Al₃InP₄ (No. 215), In-site C (C_In), an ordered alloy by DFT-HSE06 → r_min(C–P), charge state q = +1 1.98 Å, magnitude of the C displacement from its lattice site for defect charge +1 0.04 Å, r_min(C–P), charge state q = 0 1.90 Å, magnitude of the C displacement from its lattice site for defect charge 0 0.46 Å, r_min(C–P), charge state q = -1 1.84 Å, magnitude of the C displacement from its lattice site for defect charge -1 0.88 Å